Simulation summary

compound, case, functional, remark, result
"hydroxylated monoclinic ZrO2(-111), with 4.5 bridging OH per nm², carrying the product of O-H* + MoOCl4 → O-MoOCl3* + HCl", "reaction MoOCl3* + H2 → MoHCl3(OH)*, 1.33 nm² cell", r2SCAN+rVV10, -, "dTS(H–O) of the bond formed in the reaction 1.35 Å; dTS(Mo–H) of the bond formed in the reaction 1.88 Å; H-H separation in the transition state, bond broken in the reaction 0.91 Å; lower bound on the saddle-point imaginary frequency 1086 cm^-1"
"amorphous HfO2 with 6.7 OH per nm², carrying the product of O-H* + Ru(dmpd)2 → O-Ru(dmpd)* + Hdmpd", "reaction Ru(dmpd)* + H2 → RuH(dmpd)* + H* (with that H on an atom that held the fragment), 1.19 nm² cell", r2SCAN+rVV10, one patch of a glass that a learned potential made; the precursor's own reaction is doubtful, "dTS(H–O) of the bond formed in the reaction 1.14 Å; dTS(Ru–H) of the bond formed in the reaction 1.74 Å; H-H separation in the transition state, bond broken in the reaction 1.16 Å; lower bound on the saddle-point imaginary frequency 487 cm^-1"
"TiN(111), with a full layer of O in the places of the next N, and H on one O in three, carrying the product of O-H* + Ru(dmbd)(CO)3 → O-Ru(CO)3(dmbd·H)*", "reaction Ru(CO)3(dmbd·H)* + H2 → RuH(CO)3(dmbd·H)* + H* (with that H on an atom that held the fragment), 0.93 nm² of surface per supercell", r2SCAN+rVV10, -, "dTS(H–O) of the bond formed in the reaction 1.47 Å; dTS(Ru–H) of the bond formed in the reaction 1.80 Å; H-H separation in the transition state, bond broken in the reaction 0.88 Å; lower bound on the saddle-point imaginary frequency 515 cm^-1"
"amorphous WO3 with 4.1 OH per nm² (a model of tungsten's native oxide), carrying the product of O-H* + Ru(dmbd)(CO)3 → O-Ru(CO)3(dmbd·H)*", "reaction Ru(CO)3(dmbd·H)* + H2 → RuH(CO)3(dmbd·H)* + H* (with that H on an atom that held the fragment), 1.46 nm² of surface per supercell", r2SCAN+rVV10, an unconfirmed saddle; one patch of a glass that a learned potential made, "dTS(H–O) of the bond formed in the reaction 2.20 Å; dTS(Ru–H) of the bond formed in the reaction 2.69 Å; H-H separation in the transition state, bond broken in the reaction 0.75 Å; lower bound on the saddle-point imaginary frequency 72 cm^-1"
"Ru(EtCp)(dmpd)-exposed amorphous Ta₂O₅ (4.7 OH·nm⁻²) carrying O-Ru(EtCp)* from reaction with O-H*, with Hdmpd released", "reaction Ru(EtCp)* + H2 → RuH(EtCp)* + H* (with that H on an atom that held the fragment), 1.27 nm² of surface per supercell", r2SCAN+rVV10, one patch of a glass that a learned potential made; the precursor's own reaction is doubtful; the slab has a lower form, "dTS(H–O) of the bond formed in the reaction 1.15 Å; dTS(Ru–H) of the bond formed in the reaction 1.76 Å; H-H separation in the transition state, bond broken in the reaction 1.18 Å; lower bound on the saddle-point imaginary frequency 599 cm^-1; ZPE correction to ETS (reference: separated reactants) 0.08 eV"
non-crystalline Al₂O₃ with 7.2 surface OH groups per square nanometer, "reaction O-H* + RuO4 → O-RuO3(OH)*, 1.11 nm² of surface per supercell", r2SCAN+rVV10, one patch of a glass that a learned potential made; the slab has a lower form, dTS(H–O) of the bond formed in the reaction 1.01 Å; dTS(Ru–O) of the bond formed in the reaction 2.81 Å; O–H separation at the saddle point for the bond that breaks 1.60 Å; lower bound on the saddle-point imaginary frequency 180 cm^-1; ZPE correction to ETS (reference: separated reactants) 0.00 eV